First-principles data

Fe3Rh2Ga (P-3m1, No. 164) was studied in r2SCAN+rVV10, where its atomic volume equals 12.8 Å^3/atom.
NaSrAlWO6 (F-43m, No. 216) was studied in r2SCAN+rVV10, where its atomic volume equals 11.0 Å^3/atom.